Computed values

Task: estimate the r²SCAN result for double perovskite Ca$_2$InOsO$_6$.
Answer: formation energy per atom -2.25 eV/atom

Task: estimate the HSE06 + spin-orbit coupling result for hole-type charge carriers in tetragonal As1 Bi1 Ca4 O1 (#107).
Answer: maximum power factor per unit relaxation time (PF/τ) at room temperature 3.4 ×10¹⁰ W/(m K² s), maximum power factor per unit relaxation time (PF/τ) at 600 K 11 ×10¹⁰ W/(m K² s) and maximum power factor per unit relaxation time (PF/τ) at 900 K 22 ×10¹⁰ W/(m K² s)

Q: What does r2SCAN + spin-orbit coupling give for hole-type charge carriers in rhombohedral Al4 As4 Cd1 S1 (#160)?
A: The Seebeck coefficient at 900 K and a carrier concentration of 1e+18 cm⁻³ is 632 μV K⁻¹, the Seebeck coefficient at 900 K and a carrier concentration of 1e+19 cm⁻³ is 436 μV K⁻¹, the Seebeck coefficient at 900 K and a carrier concentration of 1e+20 cm⁻³ is 254 μV K⁻¹ and the Seebeck coefficient at 900 K and a carrier concentration of 1e+21 cm⁻³ is 122 μV K⁻¹.

Task: estimate the r²SCAN result for monoclinic Be1 Se2 Zn1 (#8) (remark: without LO-TO splitting).
Answer: highest optical phonon frequency at Γ 513 cm^-1